Computed values

At the DFT (PBEsol) level, calcium pyrovanadate (space group C2/m, #12) shows an average volume per atom of 15 Å³/atom.

At the HSE06 hybrid DFT level, Ag3 Co2 Cu4 In1 (space group Amm2, #38) shows a total magnetic moment per atom of 0.4 μ_B/atom.

At the OFR2 level, a C-for-B substitution (CB) (site 3 of 4) in B4 Co2 Fe1 Ni1 (space group Pm, #6) (1 in 16) (remark: doubtful: it includes the strain energy of another functional's geometry) shows an energy of substitution of 2.1 eV.

At the HSE06 hybrid DFT level, the Co1 O6 Pt2(10-11) surface (space group P-31m, #162) (12.0 Å film) shows a total magnetic moment per atom of 0.4 μ_B/atom.

According to HSE06 hybrid DFT, an Er-for-La substitution (ErLa) in 3R-LaCuO2 (1 in 13) has a net magnetic moment of the simulation cell (spin only) of 3 Bohr magnetons and a largest atomic spin magnetic moment of 2.961 Bohr magnetons.

At the HSEsol level, the cesium bromodiiodide(001) surface (space group Pnma, #62) (9.7 Å film) shows a CBM depth below vacuum of 3.8 eV.

At the PBEsol+SOC level, Mo substituting for V in Ni3V2O8 (space group Cmce) (1 in 4) shows a net magnetic moment of the simulation cell (spin only) of 10.99 Bohr magnetons, a largest atomic spin magnetic moment of 1.456 Bohr magnetons and a maximum absolute site-resolved orbital moment m_orb of 0.139 Bohr magnetons.

At the DFT (PBEsol) level, Ca3 N3 Si1 (space group R-3, #148) shows a K0 of 90 GPa.

At the DFT (PBEsol) level, a vanadium-for-Cd substitution (next to 3 S and 1 Te) in Cd2 Mg1 S1 Te2 (space group P3m1, #156) (1 in 8) shows an energy of substitution of 1.2 eV.

At the HSE06 hybrid DFT level, Ag2 Al1 Pd2 (space group I4/mmm, #139) shows a DOS within ~0.2 eV of EF of 0.202 states/eV per atom.

At the PET-OMat-S (machine-learned potential) level, ordered ZrTa0.5Nb0.5Ni2Ge4 (space group I4mm, #107) shows an average volume per atom of 16 Å³/atom.

At the DD-PBE0 level, a Bi-for-Sn substitution (BiSn) in O5 Sn1 W1 (space group C2, #5) (1 in 4) (remark: doubtful: a hybrid seldom loses a moment, so this one has probably kept a false state from its start) shows a calculated largest spacing between adjacent energy levels near the Fermi level of 1.302 eV, a calculated gap between the highest occupied and lowest unoccupied levels of 0.000 eV, a net magnetic moment of the simulation cell (spin only) of 0.000 Bohr magnetons and a largest atomic spin magnetic moment of 0.000 Bohr magnetons.

At the MACE-MPA-0 (machine-learned potential) level, Cr1 Rh8 (space group I4/mmm, #139) shows a VRH shear modulus G of 144.8 GPa, a Young's modulus E in the Hill approximation of 370.3 GPa, an elastic constant C11 of 484.5 GPa, an elastic constant C12 of 140.2 GPa, an elastic constant C13 of 209.8 GPa and an elastic constant C33 of 421.3 GPa.

At the HSE06 hybrid DFT level, a neutral Te vacancy (VTe) in In1 Ni5 Te1 (space group P4/mmm, #123) (28-atom cell) shows a DOS within ~0.4 eV of EF of 0.455 states/eV per atom.

According to DFT (PBEsol), a neutral La-on-Sc antisite in La2ScZrAs4 (space group P2/m) (32-atom cell, from the pure elements) has a defect formation enthalpy ΔHf of 0.2 eV.

At the rev-vdW-DF2 level, the (100) surface of LaZnAs2 (space group P4/nmm) (4.1 Å film) (remark: doubtful: it includes the strain energy of another functional's geometry) shows a surface energy σ of 0.8 J m⁻².

According to N12-SX, the (11-20) surface of RaCd2P2 (space group P-3m1) (6.6 Å film) has an E_vac − E_VBM of 3.9 eV.

At the rVV10 level, a neutral Mo-on-Se antisite defect (MoSe) (site 4 of 6) in Mo3 Nb1 Se6 Te2 (space group P3m1, #156) (36-atom cell) (remark: doubtful: the cells may differ in a second way, such as a distortion that only some of them made, so their differences needn't come from the stated change) shows a DOS within ~0.4 eV of EF of 0.218 states/eV per atom.

According to r2SCAN meta-GGA, a neutral As vacancy (site 5 of 5) in InAl3As4 (space group P-4m2) (32-atom cell) has a mean outward relaxation of the nearest neighbours around the defect of -0.131 Å and a greatest distance moved by any host atom of 0.906 Å.

At the r2SCAN meta-GGA level, Bi3 Ca1 Mg3 (space group R-3, #148) shows a DOS within ~0.4 eV of EF of 0.492 states/eV per atom.

According to r2SCAN meta-GGA, a neutral Ta-on-Ti antisite defect (TaTi) in Sb1 Ta1 Ti1 (space group I4/mmm, #139) (30-atom cell) has a DOS within ~0.4 eV of EF of 0.587 states/eV per atom.

According to HSE06 hybrid DFT, PtAu3 (space group Pmmm) has a DOS within ~0.4 eV of EF of 0.285 states/eV per atom.

At the DFT-LDA level, the Ba2 H3 I1(11-20) surface (space group P-3m1, #164) (4.4 Å film) shows an E_vac − E_VBM of 4.5 eV.

According to DFT (PBEsol), H3 N1 Na1 O3 P1 (space group P63, #173) has a calculated largest spacing between adjacent energy levels near the Fermi level of 5.320 eV and a calculated gap between the highest occupied and lowest unoccupied levels of 5.320 eV.